Ga$_{5}$PAs$_{3}$Sb (R3m, No. 160) was studied in r²SCAN (remark: without LO-TO splitting), where its maximum zone-center phonon frequency (no LO-TO splitting) equals 356 1/cm.